Simulation summary

formula & symmetry & case & theory & remark & result \\
\hline
4H-SiC & - & pair made of Mg on the Si site and a C self-interstitial, 4H polytype, charge 0, C1 symmetry, atom: the defect's C, with 1 C, 2 Si and 1 Mg as neighbours & DFT (r2SCAN) & the structure may be metastable in r2SCAN & single-atom spring constant k$_{max}$ along the stiffest direction with all other atoms clamped 83.7 eV/Å²; second-largest eigenvalue of the single-atom Hessian (all other atoms frozen) 19.3 eV/Å²; minimum principal value of the onsite force-constant tensor Φ$_{ii}$ (all other atoms clamped) 7.89 eV/Å² \\
Si & - & Mg substitutional, charge 0, C3v but nearly Td symmetry, atom: the defect's Mg, with 4 Si as neighbours & DFT (r2SCAN) & - & single-atom spring constant k$_{max}$ along the stiffest direction with all other atoms clamped 8.16 eV/Å²; second-largest eigenvalue of the single-atom Hessian (all other atoms frozen) 5.09 eV/Å²; minimum principal value of the onsite force-constant tensor Φ$_{ii}$ (all other atoms clamped) 5.03 eV/Å² \\
α-quartz SiO2 & P3221 & interstitial H next to interstitial O, charge -1, C1 symmetry, atom: the defect's H, with 1 O as neighbours & DFT (r2SCAN) & - & single-atom spring constant k$_{max}$ along the stiffest direction with all other atoms clamped 51.8 eV/Å²; second-largest eigenvalue of the single-atom Hessian (all other atoms frozen) 3.79 eV/Å²; minimum principal value of the onsite force-constant tensor Φ$_{ii}$ (all other atoms clamped) 1.13 eV/Å²; E$_{ZP}$(H) − E$_{ZP}$(D) in the harmonic approximation 93 meV \\